Calculated properties

ZrNI (R-3m) / r²SCAN / me*: 0.83 m0
dolomite-type barium titanium borate (R-3, No. 148) / r²SCAN, averaged at 300 K / avg. mh*: 2.43 m0
tetragonal LiCrS2 (I41/amd, No. 141) / r²SCAN / formation energy: -1.17 eV atom⁻¹
hexagonal Mg3BN3 (magnesium boronitride) (P63/mmc, No. 194) / HSE / calculated minimum vertical gap between the valence and conduction bands: 2.59 eV / calculated density: 2.41 g/cm³ / formation energy ΔEcp relative to the most competing phases: 38 meV atom⁻¹; vs measured: density 2.4 g/cm³ (hexagonal, Mg3BN3(I), low-pressure phase, calculated from lattice parameters)
aktashite (Cu6Hg3As4S12) / HSE06 with spin-orbit coupling / αR (VBM, HSE06): 0.06 eV Å / overall single-axis fraction of the CBM spin texture (HSE06): 50 % / difference between the minimum direct gap and the fundamental gap (HSE06+SOC): 0.00 eV / HSE06 overall share of valence-band-edge spins along a single axis: 41 % / ΔE_valley (VBM, HSE06): 0.000 meV
rhombohedral Sr3Hg11Te2 (R-3m, No. 166), wavelength: 633, thickness: 10 / r²SCAN+rVV10 / b*: -6 / CIELAB chroma C*ab: 8 / flat-surface solar absorptance: 39 % / luminous transmittance in daylight (10 nm film): 25 % / hyperbolic bandwidth: 0.35 eV / difference in %R between polarizations (λ = 633 nm): 0 points
tetragonal Na2Sm3Hg2Tl2 (I4/mmm, No. 139) / r²SCAN / formation energy: -0.40 eV atom⁻¹
tetragonal RbAgTe (I41md, No. 109) / r²SCAN+rVV10 / DOS effective mass of electrons mde: 0.13 m0 / electron effective mass in the lightest direction: 0.09 m0 / heaviest principal electron mass: 0.18 m0 / interband spacing to the next-higher band at the electron band edge: 2.03 eV / DOS effective mass md* for holes: 0.68 m0 / hole effective mass in the lightest direction: 0.10 m0
NaPbScS3 (Imm2) / r²SCAN / magnetic moment: 0.00 Bohr magnetons per atom
CaFeZnAs2 (P21/c) / r²SCAN / largest principal effective mass of holes: 5.03 m0 / separation ΔE between the top valence band and the next lower band at the hole band edge: 0.52 eV / minimum energy separation to the next conduction band for states near the CBM: 0.21 eV / smallest energy separation to the next band among states near the valence band maximum: 0.22 eV / energy separation between the CBM and the opposite-spin conduction band edge: 0.00 eV / splitting between the spin-up and spin-down valence band maxima: 0.00 eV
nantokite (cuprous chloride) / DD-r²SCANH with spin-orbit coupling / calculated Eg: 3.05 eV; vs measured: band gap 3.3 eV
tetragonal NaPa2TaO8 (I-42m, No. 121) / r²SCAN+rVV10 / mean atomic volume: 12.4 Å^3/atom